Simulation summary

| Compound | Space group | Method | Remark | Result |
|---|---|---|---|---|
| IrPt3 | P4/mmm | WC | doubtful | density of states within about 0.2 eV of the Fermi energy 1.540 states/eV per atom |
| tetragonal Ru2 Si3 | I4/mmm | rev-vdW-DF2 | - | density of states within about 0.2 eV of the Fermi energy 0.755 states/eV per atom; spin polarization P close to the Fermi level -17.55 %; maximum site-projected spin moment 0.345 μ_B |